Simulation summary

| compound | system | theory | remark | result |
|---|---|---|---|---|
| substrate-free HfO2 film 5 cation layers thick, cut parallel to the (-111) plane of the monoclinic P21/c crystal | each face with 4 extra O in peroxide form per 44 Å² surface cell | LDA on r2SCAN+rVV10 geometries | not checked against measurements | surface energy σ (mean of both faces, relative to the crystal and free O2 at 0 K) 1.74 J m-2; energy with respect to the bulk monoclinic (P21/c) phase and isolated O2 at 0 K 472.2 meV per cation; E_ads per O bound as peroxide (vs. bare film + O2, negative if favorable) 0.231 eV; magnitude of the vacuum-level step across the film 0.00 eV |
| unsupported 6-cation-layer ZrO2 (100) slab cleaved from the antipolar Pbca phase | indexed with a = 10.1 Å, b = 5.3 Å, c = 5.1 Å, clean slab biaxially strained by -1.5% | HSE06 on r2SCAN+rVV10 geometries | not checked against measurements | surface energy σ (mean of both faces, relative to the equally strained crystal) 1.83 J m-2; ΔE vs. unstrained bulk m-phase (P21/c) 566.1 meV per cation; ΔE_bulk of the parent crystal at the same strain vs. the strain-free m-phase (P21/c) 71.0 meV per cation; magnitude of the vacuum-level step across the film 0.00 eV |
| polar o-phase (Pca21) Hf0.5Zr0.5O2 (100) film with 6 layers of metal ions and vacuum on both sides | polarization along c, alternating Hf and Zr planes, 1 O per 26 Å² cell on each surface replaced by 2 Cl each | one-shot HSE06 on r2SCAN+rVV10 orbitals and geometries | not checked against measurements | surface energy σ (mean of both faces, relative to the crystal and free HCl and H2O at 0 K) 1.04 J m-2; energy with respect to the bulk monoclinic (P21/c) phase and isolated HCl and H2O molecules at 0 K 341.6 meV per cation; parent-crystal ΔE vs. bulk monoclinic (P21/c) 66.1 meV per cation; E(products) − E(reactants) per O replaced by 2 Cl when the clean slab reacts with HCl and liberates H2O -0.657 eV; Δ(E_vac − E_VBM) relative to the bare film (bulk VBM, mean of the two faces) 1.27 eV |